Simulation summary

CaSiN₂ [P2₁2₁2₁, #19] by DD-r2SCANH → theoretical band gap 5.46 eV; vs observed: CaSiN2 (orthorhombic, Pbca): optical gap = 4.16 eV (powder, diffuse reflection spectrum)
ScAlW₃O₁₂ [P2₁3, #198] by HSE06 → theoretical band gap 5.86 eV
AgCd₂InS₄ [P2/m, #10] by HSE06+D3 → theoretical band gap 1.20 eV
LiMgCdGaO₄ [Pc, #7] by HSE06 → theoretical band gap 3.81 eV
Na₇AgTe₄ [P4₂/nmc, #137] by r2SCAN+rVV10 → theoretical band gap 2.16 eV
BaPbBi₄NiTiSi₁₂O₃₆ [P312, #149] by HSE06 → theoretical band gap 2.67 eV
VBO4 [I-4] by r2SCAN+U → theoretical band gap 3.34 eV
RuGe₂₀Te₂ [P3̄m1, #164] by r2SCANh → theoretical band gap 0.44 eV
HgZn17PdTe18 [Pmn21] by HSE06 → theoretical band gap 1.39 eV
pyrite-type PbO₂ [Pa3̄, #205] by r2SCAN → theoretical band gap 0.00 eV; vs observed: PbO2 (β, P42/mnm): optical gap = 1.7 eV
La₆SnTe₇ [R3, #146] by HSE06 → theoretical band gap 0.70 eV
ordered Mg₀.₂₅Cd₀.₅Zn₀.₂₅GeN₂ [Pc, #7] by HSE06+D3 → theoretical band gap 3.09 eV